Computed values

At the DFT-PBEsol level, LiGeNO (Pmmn) shows a softest optical mode frequency at q = 0 (negative if unstable) of 182.2 cm-1.

According to MACE-MPA-0 (machine-learned potential), Co3Zn (Imm2) has a softest optical mode frequency at q = 0 (negative if unstable) of 113.8 cm-1.

According to DFT-PBEsol, TiAu2Ga (P4/mmm) has a softest optical mode frequency at q = 0 (negative if unstable) of 54.08 cm-1.

According to DFT-PBEsol, Mg2Sc2O5 (P63/mmc) has a softest optical mode frequency at q = 0 (negative if unstable) of 52.57 cm-1, an average high-frequency dielectric constant of 3.836, a direction-averaged n(0) of 1.959 and a double refraction (n_e − n_o) of -0.099.

According to MACE-MPA-0 (machine-learned potential), CoAl2 (I4/mmm) has a softest optical mode frequency at q = 0 (negative if unstable) of 212.1 cm-1.

At the PET-MAD-S 1.6 (machine-learned potential) level, Ga3Al4As6Sb (Imm2) shows a softest optical mode frequency at q = 0 (negative if unstable) of 45.51 cm-1.

According to PET-OMat-S (machine-learned potential), CsInTe (Cmcm) has a softest optical mode frequency at q = 0 (negative if unstable) of 33.77 cm-1.

According to DFT-PBEsol, MgZrPdZn (F-43m) has a softest optical mode frequency at q = 0 (negative if unstable) of 109.0 cm-1.